Simulation summary

hexagonal Be₂Hf intermetallic [P6/mmm, #191], point defect Ti_Hf, 1 in 12 | r2SCAN meta-GGA | density of states within about 0.4 eV of the Fermi level: 0.520 states/eV per atom
rhombohedral La₃Ru₂ intermetallic [R-3c, #167], point defect Zr_La, 1 in 18 | SCAN+rVV10 | density of states within about 0.4 eV of the Fermi level: 0.538 states/eV per atom